Computed values

Crystal; Symmetry; System; Theory; Remark; Top optical phonon [cm⁻¹]
SrIn4; I4/mmm; on the lattice of KIn4; PET-MAD-S 1.6 (machine-learned potential); without LO-TO splitting; 162
TiRhPtAu; Pmmm; using the ZrRhPtAu cell parameters; GGA-PBEsol; without LO-TO splitting; 175
Cu2HgPbTe4; I-42m; -; DFT-LDA; without LO-TO splitting; 189
Ag₂InGaTe₄; I4̄; at 2 GPa; PET-OMat-S (machine-learned potential); without LO-TO splitting; 196